First-principles data

crystal, symmetry, system, method, remark, distance between the Ga-O neighbours that the load stretches most (at 8% biaxial strain) [Å], distance between the Ga-O neighbours that the load stretches most (at 8.6% biaxial strain) [Å], distance between the Ga-O neighbours that the load stretches most (at 9% biaxial strain) [Å], distance between the Ga-O neighbours that the load stretches most (at 9.2% biaxial strain) [Å], distance between the Ga-O neighbours that the load stretches most (at 9.5% biaxial strain) [Å], distance between the Ga-O neighbours that the load stretches most (at 10% biaxial strain) [Å]
Ga2O3, C2/m, "β-Ga2O3-type structure, b < c < a, β = 104°, equibiaxial tensile strain in the (100) plane, relaxed along the plane normal", DFT (r2SCAN), past the first instability in r2SCAN, 2.302, 2.361, 2.400, 2.430, 2.469, 2.585